Calculated properties

crystal & symmetry & case & theory & remark & relative change in volume ΔV/V0 [%] \\
\hline
trigonal NiTi & P31m & under an applied pressure of 4 GPa & PBEsol & - & -2.266 \\
rhombohedral Fe3Ni5 & R-3m & under an applied pressure of 7.5 GPa & r2SCAN & - & -3.467 \\
tetragonal HgGaSe2 & I4/mcm & under an applied pressure of 2 GPa & r2SCAN & - & -5.492 \\
tetragonal FeCo5Al4 & P4/mmm & under an applied pressure of 15 GPa & PBEsol & - & -6.437 \\
trigonal ordered TiS1.5Te0.5 & P3m1 & under an applied pressure of 2 GPa & r2SCAN+D3(BJ) & - & -4.756 \\
BaMgAgGa & R3m & at 3 GPa & r2SCAN & - & -6.996 \\
rhombohedral MoH3F3 & R3m & under an applied pressure of 12 GPa & HSE06+D3 & - & -9.489 \\
trigonal ordered ZrS0.2Se1.8 & P3m1 & under an applied pressure of 3 GPa & HSE06+D3 & - & -8.873 \\
hexagonal Bi2Si3O9 & P63/m & under an applied pressure of 8 GPa & r2SCAN & - & -8.956 \\
trigonal MgMnTeO6 & P312 & under an applied pressure of 4 GPa & PBEsol & not the ground state & -2.986 \\
rhombohedral tantalum disulfide & R-3m & under an applied pressure of 2 GPa & r2SCAN+D3(BJ) & - & -3.923 \\
1T-vanadium diselenide & - & under an applied pressure of 1 GPa & rVV10 & - & -2.461 \\
In3Se4 & R-3m & at 1 GPa & r2SCAN+D3(BJ) & - & -2.429 \\
rhombohedral C3H12GaN & R3m & under an applied pressure of 6 GPa & HSE06+D3 & - & -24.06 \\
trigonal TaW2S2Se4 & P3m1 & under an applied pressure of 2 GPa & r2SCAN+D3(BJ) & - & -3.914 \\
orthorhombic ordered In0.75Ga0.25Te0.5S0.5 & F222 & under an applied pressure of 6 GPa & r2SCAN & doubtful: the k-mesh, or the interpolation on it, may be too coarse & -16.70 \\
trigonal Cs6OSe2 & P-3m1 & under an applied pressure of 0.5 GPa & HSE06 & - & -3.024 \\
MgCdPbHgSe4 & I-4 & at 1.5 GPa & HSE06 & - & -3.090 \\
trigonal In5GaSb6 & P3m1 & under an applied pressure of 2 GPa & r2SCAN & - & -4.040 \\
tetragonal ScPt5Sb & P4/mmm & under an applied pressure of 4.5 GPa & r2SCAN & - & -2.185 \\
trigonal La3TiAl2O9 & P-3m1 & under an applied pressure of 12 GPa & r2SCAN & - & -5.063 \\
trigonal MnIr3Al2 & P-3m1 & under an applied pressure of 20 GPa & PBEsol & - & -6.570 \\
Zr4S5Se2Te & P3m1 & at 2 GPa & r2SCAN+D3(BJ) & - & -5.155 \\
tetragonal ordered PbS0.4Se0.2Te0.4 & I4mm & under an applied pressure of 2 GPa & HSE06 & - & -5.129 \\
trigonal NbW3S3Se5 & P3m1 & under an applied pressure of 2 GPa & r2SCAN+D3(BJ) & - & -3.637 \\
tetragonal Pb4Fe3O8Cl & P4/mmm & under an applied pressure of 12 GPa & r2SCAN & - & -11.30 \\
TiS2 & R-3m & at 1 GPa & r2SCAN+D3(BJ) & - & -2.833 \\
trigonal NbSnPtS6 & P3m1 & under an applied pressure of 1 GPa & r2SCAN+rVV10 & - & -2.706 \\
rhombohedral In2Ga4AlP7 & R3m & under an applied pressure of 3 GPa & HSE06 & - & -3.430 \\
rhombohedral carbonyl sulfide & R3m & under an applied pressure of 1 GPa & HSE06+D3 & - & -12.77 \\
tetragonal SrCaMgAl7 & P-4m2 & under an applied pressure of 4 GPa & r2SCAN & - & -6.099 \\
tetragonal SrZrN2 & I-42d & under an applied pressure of 6 GPa & HSE06 & - & -7.433 \\